Simulation summary

vdW-DF-C09 gives a (11-20)-oriented AlInSbAs surface [P3m1, #156] (10.9 Å thin film) an electron affinity of 4.12 eV.